Computed values

| crystal | symmetry | system | functional | remark | avg. 1NN radial relaxation around the defect (+ outward, − inward) [Å] | largest atomic shift in the host crystal [Å] |
|---|---|---|---|---|---|---|
| hexagonal Ti6IrGe2 | P-62m | V_Ti^0 defect (13-fold site), 27-atom cell | r²SCAN | - | -0.006 | 0.100 |
| tetragonal Ti3V3C5N | P4/mmm | Vac_V^0 defect (next to 6 C), 48-atom cell | r²SCAN | doubtful | 0.080 | 0.132 |